Simulation summary

ordered Mg₀.₅Zn₀.₅Se in P4̄m2, Pd_Zn, ordered alloy by r2SCAN+rVV10 -> Pd–Se nearest-neighbour bond length for charge +1 2.50 Å, off-center displacement of Pd (charge state +1) 0.01 Å, Pd–Se nearest-neighbour bond length for charge 0 2.51 Å, off-center displacement of Pd (charge state 0) 0.26 Å, Pd–Se nearest-neighbour bond length for charge -1 2.48 Å, off-center displacement of Pd (charge state -1) 0.51 Å